scandium hafnium nitride (ScHfN) (space group P3m1), (11-20) slab, 8.0 Å slab
functional: PET-MAD-S 1.6 (machine-learned potential)
surface energy: 2.0 J/m2

zirconium antimonide (Zr2Sb) (space group I4/mmm), (100) slab, 10.2 Å slab
functional: optB86b-vdW
work function: 3.8 eV

iridium silicide (IrSi) (space group P2_1/c), (010) slab, 20.5 Å slab
functional: rev-vdW-DF2
density of states within about 0.2 eV of the Fermi level: 0.202 states/eV per atom

TiNb2Ga2 intermetallic (space group P4/mbm)
functional: r2SCAN meta-GGA
lattice constant a: 6.871 Å
lattice constant c: 3.514 Å
density: 7.469 g/cm³
mean distance to the nearest neighbour: 2.577 Å
shortest distance between two atoms: 2.476 Å

Cd5ZnS3Se3 (space group R3), neutral vacancy on the Cd sublattice (site 1 of 3), vs. pure elements, 24 atoms/cell
functional: HSE06 hybrid DFT
remark: doubtful: it includes the strain energy of another functional's geometry
formation energy: 4.4 eV

Fe3Co2Ga intermetallic (space group C2/m)
functional: HSE06 hybrid DFT
remark: doubtful: the cell and its end members may not have kept one structure
energy of mixing from Co5Ga and Fe5Ga in the C2/m structure: -94.42 meV/atom

indium gallium nitride (In5GaN6) (space group R3), C incorporated on the N sublattice (site 4 of 4), 1-in-12 replacement
functional: rSCAN
remark: doubtful: it includes the strain energy of another functional's geometry
substitution energy: 3.2 eV

tungsten vanadium oxide (WVO4) (space group I4_1md), (110) slab, 9.4 Å slab
functional: HSE06 hybrid DFT
remark: doubtful
computed smallest direct gap: 1.059 eV

Au7Cu2 intermetallic (space group P-62m), neutral vacancy on the Au sublattice (11-fold site), cell size N_atoms = 27
functional: r2SCAN meta-GGA
mean outward shift of the defect site's first shell of neighbours: -0.065 Å
largest shift of a host atom: 0.076 Å

niobium selenide (NbSe5), I incorporated on the Se sublattice (next to 1 Nb and 2 Se) in a sheet, 1-in-30 replacement
functional: DFT (PBEsol)
density of states within about 0.4 eV of the Fermi level: 0.239 states/eV per atom

eta-carbide-type Ti4Cu2O, In incorporated on the Cu sublattice, 1-in-8 replacement
functional: r2SCAN meta-GGA
substitution energy: 0.9 eV

TiMoGa intermetallic (space group I4mm), Zn incorporated on the Ga sublattice, 1-in-9 replacement
functional: r2SCAN meta-GGA
substitution energy: 0.9 eV

Sr8Pd5Au intermetallic (space group I-4)
functional: DFT (PBEsol)
density of states within about 0.4 eV of the Fermi level: 0.432 states/eV per atom
shear modulus (Hill average): 14.79 GPa
Young's modulus (Hill average): 39.06 GPa
elastic constant C11: 70.91 GPa
elastic constant C12: 18.70 GPa
elastic constant C13: 18.95 GPa

ordered Ta0.75Nb0.25Co2 (space group P-4m2), Mo incorporated on the Ta sublattice (next to 12 Co and 4 Ta), 1-in-6 replacement
functional: r²SCAN+rVV10
substitution energy: 0.4 eV

Zr2TiSiO8 (space group Cmm2), Bi substituting for Zr (site 1 of 2), 1 in 8
functional: r2SCAN meta-GGA
net spin moment of the cell: 1 μB
largest spin moment on one atom: 0.155 μB

Co2Ni3Al3 (space group Amm2)
functional: EAM (force field)
remark: doubtful: it relaxed to a cell whose proportions differ from the given one's by over 8%
volume: 12 Å³/atom

ordered Sn0.5Ge0.5Te (space group Cm), (010) slab, 10.7 Å slab
functional: HSE06 hybrid DFT
computed band gap: 0.7 eV

barium copper oxide (BaCu2O2) (space group I4_1/amd), Mn incorporated on the Cu sublattice, 1-in-12 replacement
functional: r²SCAN+rVV10
net spin moment of the cell: 4 μB
largest spin moment on one atom: 3.425 μB

InAlAsSb (space group P3m1), Sn substituting for As (next to 1 Al and 3 In), 1 in 8
functional: HSE06 hybrid DFT
computed gap between filled and empty levels: 0.000 eV

Pd6CuAl2 intermetallic (space group Fmmm)
functional: PET-MAD-S 1.6 (machine-learned potential)
remark: without LO-TO splitting
highest zone-center phonon frequency: 314 cm-1

A-site-ordered spinel CuGaCr4S8
functional: PBEsol+DMFT
remark: not the ground state
largest lasting moment of a d shell in the paramagnet: 3.095 μB
largest instantaneous moment of a d shell: 3.307 μB

tin platinum selenide (Sn2PtSe6) (space group C2/m)
functional: rVV10
density of states within about 0.2 eV of the Fermi level: 0.062 states/eV per atom

CaTi2Ir3 intermetallic (space group P4/mmm), neutral vacancy on the Ca sublattice, vs. pure elements, 54 atoms/cell
functional: rMS-RPBEl
remark: doubtful: it includes the strain energy of another functional's geometry
formation energy: 1.8 eV

lead aluminum zirconium oxide (PbAl2ZrO6) (space group P-3m1), (11-20) slab, 3.4 Å slab
functional: HISS+SOC
electron affinity: 2.0 eV